Computed values

Crystal	Symmetry	Case	Method	Remark	Directional harmonic mean hole mass ⟨1/mh*⟩⁻¹ [m0]	expt.
Sn3SiC4	P-43m, #215	-	DFT (r2SCAN)	-	0.503	-
scandium gallium zinc oxide ScGaZnO4	R3m, #160	-	DFT-PBEsol	doubtful	1.272	-
CsCl-type thallium(I) bromide	-	lattice parameters set to TlI values	DFT-PBEsol	-	0.471	unstrained TlBr (cubic, Pm-3m): hole mass = 0.7 m_e (polaron)
silver bismuth fluoride AgBiF4	Cmmm, #65	-	DFT-PBE	doubtful	3.745	-
B2NP	P-6m2, #187	-	optB86b-vdW	-	0.118	-
BaPbZr2O6	Pmm2	-	PW91	doubtful	1.681	-
lanthanum lutetium oxide	P3m1, #156	-	mBJ	-	1.647	-
Pb2SO5	C2/m	-	DFT (r2SCAN)	doubtful	1.809	-
HfGeSi2O8	I-4m2	-	revPBE	-	2.214	-
tungsten molybdenum oxide WMo3O12	-	2D form, -1% in-plane biaxial strain	GLLB-SC	-	1.278	-
titanium orthosilicate	P-6m2, #187	uniaxial [1-100] strain of +2%	DFT (LDA)	doubtful	1.672	-
Y2OTe2	P-6m2, #187	-	DFT (r2SCAN)	-	0.564	-